Computed values

compound  theory  calculated Vickers hardness (empirical relation) [GPa]  polycrystalline P-wave velocity [km s⁻¹]  transverse elastic wave velocity in the polycrystal [km s⁻¹]  elastic-constant Debye temperature TD [K]  experiment
α-Sn  DFT (LDA)  3.471  3.622  1.998  204.2  Debye temperature 210 K (gray, calorimetric, low-temperature limit); Sn (I41/amd): longitudinal speed of sound 3.32 km/s (293 K, isotropic solid), transverse speed of sound 1670 m/s, or 1.67 km/s (298 K, rolled); Sn (body-centred tetragonal, I41/amd): Knoop hardness 7 kgf/mm²